First-principles data

We ran DFT (r2SCAN) on the Mo vacancy at the Si-terminated MoSi2(101) surface (C11b structure) (non-reconstructed surface, lowest-γ termination) (remark: not checked against measurements; its lowest form is Si vacancy plus Si on Mo's site; may depend on the cell's size; uses lower magnetic states in which it wasn't relaxed; this ideal face wouldn't be stable in equilibrium; may not be converged with the cell's size) and found that its effective formation energy at 300 °C relative to the stoichiometric bulk crystal is 0.55 eV.
When gaseous Pt(CH3O)2(MeCp)(CH3) is calculated with ωB97X-D3(BJ), the μ_tot is 4.10 D.
When Bi at the Σ5 (210)[001] symmetric tilt grain boundary in bcc Mo (one solute atom per 0.89 nm²) is calculated with RPBE (remark: only its sign in r2SCAN was checked against measurements), the Rice-Wang change in cleavage work per impurity atom (negative when embrittling), impurity at its minimum-energy site on either cleaved surface is -3.28 eV.
When the ligand transfer F* + HCOOH → HCOO* + HF, which hands HCOO to a top Al atom (originally bonded to 4 F and 2 O) on amorphous form of AlOF (1.39 nm² slab cell) is calculated with RPBE//r2SCAN+rVV10 (remark: not checked against measurements; one site of one small amorphous model; other bonds change too; the product has a lower form; the starting site has a lower form), the energy of reaction between the separated reactants and the separated products is 1.54 eV and the E_des(product) is 0.99 eV.
When GaSb:Sc (F-43m, N_Sc = 5.5×10²⁰ cm⁻³, 3.12% of Ga sites) (ordered neutral dopants, r2SCAN+rVV10 lattice parameters of the pristine host, spin-orbit coupling neglected) is calculated with LAK on r2SCAN geometries (remark: not checked against measurements), the valence-band shift ΔE_v relative to the undoped crystal, aligned at the host cores is -0.078 eV, the remaining spectral weight at the top of the valence band is 95 %, the Sc character of the VBM is 4.3 %, the energy shift of the bottom of the conduction band on doping, with the cores of the host atoms lined up is 0.041 eV, the remaining spectral weight at the bottom of the conduction band is 89 % and the percentage contribution of scandium to the conduction band minimum (CBM) is 0.0 %.
When a single Mg adatom at an A step (with a square microfacet) of Pd(111) is calculated with r2SCAN+rVV10 (remark: the slab's magnetism may be an artefact), the E(step foot) − E(terrace) is -0.818 eV.
We ran HSE06 ΔSCF on r2SCAN geometries on a complex of a substitutional carbon impurity at the silicon site and a substitutional titanium impurity at the silicon site (C_Si–Ti_Si) in β-Si3N4 (space group P6_3/m, #176) (charge -2, atom: Ti with 4 N at 1.91 to 2.03 Å and 1 C at 2.19 Å, part of the defect) (remark: such values missed their lab check, which had only other elements; the ground state's spin is unsure) and found that its Ti 2p BE shift referenced to the titanium-on-silicon defect with charge 0 is -2.25 eV.
When a complex of a substitutional beryllium atom and a substitutional magnesium atom (Be_C–Mg_C) in cubic diamond (C) (charge +1, spin 1/2, about Cs symmetry, nucleus: C with 4 C at 1.54 to 1.55 Å, 2.39 Å from the atom with the most spin, mean of 2 alike) is calculated with hybrid DFT (HSE06), the ¹³C isotropic hyperfine parameter a_iso is 21.2 MHz, the anisotropic ¹³C HFC A_aniso (A∥ = A_iso + 2A_aniso) is 4.85 MHz, the net unpaired spin inside the atomic Voronoi polyhedron is 0.034 electrons, the s contribution to the site's PAW-sphere spin magnetisation is 0.004 electrons and the PAW-sphere p spin population of the atom is 0.024 electrons.